formula	symmetry	case	method	remark	isotropic ⁶⁹Ga hyperfine coupling a [MHz]	axial ⁶⁹Ga hyperfine coupling b (A∥ = a + 2b) [MHz]
wurtzite GaN	P63mc	interstitial Rh, charge +2, spin 1/2, about Cs symmetry, nucleus: Ga with 4 N at 1.92 to 1.96 Å, 3.88 Å from the atom with the most spin	DD-PBE0 on HSE06 geometries	the isotropic part lacks core polarization	32.6	4.25
β-Ga2O3	C2/m	Pd on Ga's site, charge 0, spin 1/2, on the Ga site with 6 O at a mean 2.00 Å, about C1 symmetry, nucleus: Ga with 6 O at 1.89 to 2.10 Å, 3.08 Å from the atom with the most spin	HSE06	the isotropic part lacks core polarization	-23.3	0.60
cubic gallium monoarsenide	-	(O<sub>As</sub>–Ga<sub>As</sub>) defect complex, charge 0, spin 1/2, about C1 symmetry, nucleus: Ga with 3 As at 2.44 to 2.49 Å and 1 Ga at 2.50 Å, 2.5 Å from the atom with the most spin	PBEsol on HSE06 geometries	the isotropic part lacks core polarization	373	44.5